formula & case & theory & remark & ¹⁷O quadrupolar coupling constant C_Q [MHz] \\
\hline
amorphous In-Ga-Zn-O (In:Ga:Zn = 1:3:2) & O atom (bonded to 1 In, 1 Ga and 1 Zn at 1.87 to 2.07 Å), pristine structure from quench run 2 & LAK on r2SCAN geometries & such values missed their lab check; a learned potential made the glass & 2.50 \\
amorphous In-Zn oxide (In:Zn = 5:1) & O atom (bonded to 3 In at 2.03 to 2.14 Å), defect-free, quenched sample 2 & HSE06 on r2SCAN geometries & such values missed their lab check; a learned potential made the glass & 5.53 \\
amorphous InGaZnO4 of low density (5.24 g/cm³) & O atom (bonded to 3 Zn at 1.87 to 1.92 Å), defect-free, quenched sample 8 & r2SCAN with semicore states & such values missed their lab check; a learned potential made the glass & 3.07 \\
amorphous In-Ga-Zn-O (In:Ga:Zn = 1:3:6) & O atom (bonded to 1 Ga and 3 Zn; 3.18 Å from the defect) at an O vacancy (charge 0; the missing O was bonded to 1 Ga and 2 Zn; nearest metals Zn at 1.6 Å, Ga at 1.6 Å, Zn at 2.2 Å, Zn at 2.6 Å and Ga at 3.3 Å) & LAK on r2SCAN geometries & such values missed their lab check; a learned potential made the glass & -1.99 \\